compound	space group	system	method	result
Sc2CS	R3m	-	DFT-PBEsol	shear modulus (Hill average) 83.16 GPa; Young's modulus (Hill average) 206.2 GPa; elastic constant C11 251.3 GPa; elastic constant C12 77.10 GPa; elastic constant C13 63.09 GPa; elastic constant C33 281.1 GPa
Sc2AuCu	Fm-3m	-	SCAN	volume 18.0 Å³/atom
Fr2AgScBr2Cl4	I4/mmm	-	DFT-r2SCAN	density 4.832 g/cm³; mean distance to the nearest neighbour 2.814 Å; lattice constant a 7.536 Å; lattice constant c 10.90 Å; mean distance from the Sc site to its 6 nearest neighbours 2.557 Å
A15 V3Al	-	+1.5% uniaxial strain along [110]	MACE-MPA-0 (machine-learned potential)	volume 13.9 Å³/atom